First-principles data

## Co₃ThSi₂ (P6/mmm)
r2SCAN results
remark: the magnetic order is undecided
magnetic moment: 0.0 μ_B/atom

## Sr2VO4I (Pbcm)
r2SCAN results
magnetic moment: 0.0 μ_B/atom

## Fe₄Sr₄O₁₁ (Cmmm)
r2SCAN+U results
magnetic moment: 0.0 μ_B/atom

## Sn₄Ga₅Ti₁₅ (I4/mcm)
r2SCAN results
magnetic moment: 0.0 μ_B/atom

## Mg2SnS4 (Pnma)
r2SCAN+rVV10 results
magnetic moment: 0.0 μ_B/atom

## Hf₃Y₃LaN₈ (Cmc2₁)
r2SCAN results
magnetic moment: 0.0 μ_B/atom

## RuSn₂Ba₃O₉ (P4/mmm)
r2SCAN results
remark: the magnetic order is undecided
magnetic moment: 0.1 μ_B/atom

## CaCu5-type Cu₅Sr
r2SCAN results
magnetic moment: 0.0 μ_B/atom

## Al₇Ga₈ZnCu₁₅PbTe₃₂ (P4̄)
HSEsol results
magnetic moment: 0.0 μ_B/atom

## Ge (P42/ncm)
r2SCAN+rVV10 results
magnetic moment: 0.0 μ_B/atom

## NbZr₃P₈ (Pm)
r2SCAN results
magnetic moment: 0.0 μ_B/atom

## TlGeSbO6 (P312)
r2SCAN results
magnetic moment: 0.0 μ_B/atom